Computed values

At the r2SCAN on HSE06 geometries level, a phosphorus vacancy next to gallium-site magnesium in 3C-GaP (charge -3, spin 1/2, about Cs symmetry, nucleus: P with 4 Ga at 2.35 to 2.51 Å, 2.51 Å from the atom with the most spin, mean of 2 alike) shows an integrated spin magnetization in the atom's Voronoi volume of 0.084 electrons.